Crystal  Space group  Method  Result
CaTi2WO8  C2/m  HSE06 hybrid DFT  ε_inf 4.96; real part of the refractive index 2.23; optical anisotropy Δn 0.195; reflectance in the transparent region below the gap 0.145; αel 19.6 Å³ per formula unit
Cu3(PO4)2  P-1  r2SCAN and HSE06  ε_inf 3.31; ionic dielectric constant 4.24; real part of the refractive index 1.82; optical anisotropy Δn 0.161; reflectance in the transparent region below the gap 0.084; αel 14.8 Å³ per formula unit
NiPdPt2O6  Cmmm  HSE06 hybrid DFT  ε_inf 7.31; real part of the refractive index 2.70; optical anisotropy Δn 0.156; reflectance in the transparent region below the gap 0.212; αel 17.9 Å³ per formula unit
BiScO3  R3m  r2SCAN meta-GGA  ε_inf 4.79; ionic dielectric constant 10.6; real part of the refractive index 2.19; optical anisotropy Δn 0.074; reflectance in the transparent region below the gap 0.139; αel 9.77 Å³ per formula unit